DFT results

crystal, symmetry, system, theory, result
BaFeSeO6, "C2, monoclinic", all spins aligned parallel, GGA-PBEsol, lattice parameter along the a axis 4.926 angstrom; length of lattice vector b 8.532 angstrom; c 5.724 angstrom; D_calc 5.082 g cm⁻³; average distance from each atom to its closest neighbor 1.925 angstrom
TaNbN2, P-3m1, -, r²SCAN, cell volume per atom 10.8 Å³/atom
Fr2CuF5, "P4/mmm, tetragonal", -, N12-SX, maximum spin magnetic moment on a single atom 1.265 Bohr magnetons
RbVBr6, "F-43m, cubic", in the unit cell of CsVBr6, GGA-PBEsol, theoretical bandgap 0.26 eV
ZrNiSb, Cmcm, -, SCAN+rVV10, cell volume per atom 20.2 Å³/atom
Sn3ZnO4, "Amm2, orthorhombic", -, HSE, theoretical lowest direct band-gap energy E_dir 2.774 eV
Ag2Cu2CrTe4, "C2/m, monoclinic", -, HSE, theoretical bandgap 0.00 eV
C8H24Ga2N2, "P2_1/c, monoclinic", -, HSE06+D3, D_calc 1.489 g cm⁻³; average distance from each atom to its closest neighbor 1.191 angstrom; lattice parameter along the a axis 7.170 angstrom; length of lattice vector b 12.80 angstrom; c 7.004 angstrom; interaxial angle β in the conventional cell 93.79 degrees
Cs3NaPd2H4, "Amm2, orthorhombic", -, vdW-DF3-opt1, heat of formation -0.26 eV per atom
Sn9Si2C, "P3m1, trigonal", -, r²SCAN, lattice parameter along the a axis 4.321 angstrom; c 21.67 angstrom; D_calc 5.386 g cm⁻³; average distance from each atom to its closest neighbor 2.576 angstrom; minimum distance from C to its nearest neighbors 2.205 angstrom; longest C bond length in the first coordination shell 2.205 angstrom
InGa4AlAs6, "Pmm2, orthorhombic", in the unit cell of InGa4AlP6, r²SCAN, theoretical lowest direct band-gap energy E_dir 1.484 eV
CuC4N6, "P4_2/mnm, tetragonal", -, r²SCAN, cell volume per atom 15.7 Å³/atom
MnP-type PdGe, "Pnma, orthorhombic", -, optB88-vdW, heat of formation -0.38 eV per atom
Rh6CoNiAl8, I4/mmm, -1.5% biaxial strain in the (001) plane, r2SCAN+rVV10, density of states within about 0.4 eV of the Fermi energy 0.353 states/eV per atom; E(ε) − E(0) 6.733 meV per atom; mean in-plane stress σ∥ (positive = tensile) -5.210 GPa
AlB6P7, "R3, rhombohedral", -, HSE, theoretical lowest direct band-gap energy E_dir 3.063 eV
In2Ga3P5, "Cm, monoclinic", -, r²SCAN, CBM effective mass 0.11 m₀